Simulation summary

crystal & space group & case & experiment & method & remark & result \\
\hline
Ta2CrZn & P4/mmm, tetragonal & - & - & MACE-MPA-0 (machine-learned potential) & - & elastic modulus C44 69.63 GPa; Hill-averaged Poisson ratio 0.352; longitudinal acoustic velocity (polycrystalline average) 3.882 km s⁻¹; shear sound speed (polycrystalline) 1.855 km s⁻¹; Debye temperature Θ_D from the average sound velocity 250.3 K \\
NiPd3InSn & P3m1, trigonal & - & - & HSEsol & - & calculated energy band gap 0.00 eV \\
HfMn3Ga8 & P3m1, trigonal & at 3 GPa & - & TM & - & calculated energy band gap 0.00 eV \\
C4H12Br6O4Ta2 & P-1, triclinic & at 0.5 GPa & - & HSE12+SOC & doubtful & m_e* 6.48 mₑ \\
TlSbF6 & R-3 & - & - & HSE06 hybrid DFT & - & m_e* 0.97 mₑ \\
GaAl2B2As5 & R3m, rhombohedral & - & - & PET-OMat-S (machine-learned potential) & - & volume per atom 19.7 A^3/atom \\
TiPtO4 & P2/m, monoclinic & - & - & SevenNet-l3i5 (machine-learned potential) & - & volume per atom 11.0 A^3/atom \\
ordered Cd0.5Zn0.5SnO2 & Cmmm, orthorhombic & - & - & DFT-LDA & - & electronic DOS in a window of about ±0.2 eV centered on the Fermi energy 0.107 states/eV per atom \\
Na3P & Pm-3m, cubic & - & - & r2SCAN meta-GGA & - & elastic modulus C44 2.54 GPa; Hill-averaged Poisson ratio 0.296; longitudinal acoustic velocity (polycrystalline average) 4.838 km s⁻¹; shear sound speed (polycrystalline) 2.606 km s⁻¹; Debye temperature Θ_D from the average sound velocity 250.6 K \\
phi-AgIn2 & I4/mcm & +0.5% uniaxial strain along [110] & unstrained AgIn2 (C16, I4/mcm): band gap = 0 eV (a metal, no gap) & HSEsol & - & calculated energy band gap 0.00 eV \\
face-centered cubic Ar & - & -0.8% biaxial strain in the (111) plane & - & rVV10 & - & E_strain 0.243 meV atom⁻¹; average in-plane normal stress (+ tensile, − compressive) -0.102 GPa \\
ordered CdGeP0.5As1.5 & C2, monoclinic & - & - & r2SCAN meta-GGA & - & E_form -0.15 eV atom⁻¹ \\